Computed values

vdW-DF2 predicts that Hg2Cd2SeTe3 (space group P-4m2) has an arithmetic mean of the Voigt and Reuss shear moduli of 10.03 GPa, a VRH Young's modulus of 27.02 GPa, an elastic constant C11 of 46.07 GPa, an elastic constant C12 of 17.18 GPa and an elastic constant C13 of 25.39 GPa. HSE06 gives Zn2CaRb2SeS3 (space group Cm) an arithmetic mean of the Voigt and Reuss shear moduli of 17.32 GPa, a VRH Young's modulus of 43.49 GPa, a mixing energy relative to Rb2CaZn2Se4 and Rb2CaZn2S4 in the C2/m structure of -1.013 meV per atom, a Poisson's ratio (Voigt–Reuss–Hill average) of 0.255, a longitudinal sound velocity vl (polycrystalline) of 3.809 km/s and a polycrystalline transverse sound velocity of 2.183 km/s. MACE-MPA-0 (machine-learned potential) gives AgBSe2 (space group I-42d) (remark: doubtful: the cell is unstable against strain in DFT) an arithmetic mean of the Voigt and Reuss shear moduli of 18.33 GPa, a VRH Young's modulus of 50.67 GPa, an elastic constant C11 of 103.5 GPa, an elastic constant C12 of 71.27 GPa, an elastic constant C13 of 61.65 GPa and an elastic constant C33 of 72.57 GPa. PET-OMAD-S (machine-learned potential) predicts that Ti2PdSiGe (space group Pmc21) has an arithmetic mean of the Voigt and Reuss shear moduli of 80.26 GPa, a VRH Young's modulus of 203.0 GPa, a maximum zone-centre phonon frequency ω_max of the modelled cell of 407.0 cm^-1, a mixing energy relative to Ti2PdSi2 and Ti2PdGe2 in the P4/mbm structure of 0.635 meV per atom, a Poisson's ratio (Voigt–Reuss–Hill average) of 0.265 and a longitudinal sound velocity vl (polycrystalline) of 6.107 km/s. PET-OMat-S (machine-learned potential) predicts that Ir3Fe2 (space group R-3m) has an arithmetic mean of the Voigt and Reuss shear moduli of 138.7 GPa, a VRH Young's modulus of 318.2 GPa, an elastic constant C11 of 372.7 GPa, an elastic constant C12 of 50.81 GPa, an elastic constant C13 of 35.97 GPa and an elastic constant C33 of 362.1 GPa. PET-MAD-S 1.6+D3(BJ) (machine-learned potential) predicts that YNa2KCl6 (space group R-3) has an arithmetic mean of the Voigt and Reuss shear moduli of 7.39 GPa, a VRH Young's modulus of 19.82 GPa, an elastic constant C11 of 26.96 GPa, an elastic constant C12 of 14.09 GPa, an elastic constant C13 of 18.48 GPa and an elastic constant C33 of 34.26 GPa. PBEsol predicts that Al2Ga3BAs6 (space group C2) has an arithmetic mean of the Voigt and Reuss shear moduli of 47.25 GPa, a VRH Young's modulus of 117.9 GPa, a Poisson's ratio (Voigt–Reuss–Hill average) of 0.248 and a calculated Vickers hardness (empirical relation) of 7.135 GPa. PET-OMat-S (machine-learned potential) gives SnSc2N (space group P63/mmc) an arithmetic mean of the Voigt and Reuss shear moduli of 69.19 GPa, a VRH Young's modulus of 169.8 GPa, an elastic constant C11 of 205.7 GPa, an elastic constant C12 of 60.52 GPa, an elastic constant C13 of 51.25 GPa and an elastic constant C33 of 197.9 GPa. PBEsol predicts that Hg4N2ICl (space group P63/mmc) has an arithmetic mean of the Voigt and Reuss shear moduli of 11.92 GPa, a VRH Young's modulus of 33.46 GPa, an elastic constant C11 of 69.33 GPa, an elastic constant C12 of 47.85 GPa, an elastic constant C13 of 46.71 GPa and an elastic constant C33 of 108.1 GPa. rigid-ion Morse (force field) predicts that ZnCaO2 (space group Pnma) has an arithmetic mean of the Voigt and Reuss shear moduli of 65.52 GPa, a VRH Young's modulus of 167.1 GPa, a Poisson's ratio (Voigt–Reuss–Hill average) of 0.275, a longitudinal sound velocity vl (polycrystalline) of 6.554 km/s, a polycrystalline transverse sound velocity of 3.650 km/s and a Debye temperature from elastic constants of 534.5 K. PET-OMat-S (machine-learned potential) predicts that Ru3FeCa2Si2P2 (space group C2) has an arithmetic mean of the Voigt and Reuss shear moduli of 75.36 GPa, a VRH Young's modulus of 184.8 GPa, a maximum zone-centre phonon frequency ω_max of the modelled cell of 413.4 cm^-1, a mixing energy relative to CaFe2SiP and CaRu2SiP in the I4mm structure of 13.42 meV per atom, a Poisson's ratio (Voigt–Reuss–Hill average) of 0.226 and a longitudinal sound velocity vl (polycrystalline) of 6.096 km/s. PET-MAD-S 1.6 (machine-learned potential) predicts that Mo3Ti (space group Immm) has an arithmetic mean of the Voigt and Reuss shear moduli of 78.18 GPa, a VRH Young's modulus of 204.3 GPa, a Poisson's ratio (Voigt–Reuss–Hill average) of 0.307, a longitudinal sound velocity vl (polycrystalline) of 5.648 km/s, a polycrystalline transverse sound velocity of 2.981 km/s and a Debye temperature from elastic constants of 395.0 K.